Computed values

formula	system	functional	mean bond length from Cd to Cl [Å]	mean bond length from Cd to water [Å]	number of hydrogen bonds donated to the outer waters	number of hydrogen bonds accepted from the outer waters
aqueous [CdCl(H2O)5]⁺	octahedral, singlet	B3LYP-D4/C-PCM with 12 explicit outer waters	2.595	2.372	10	5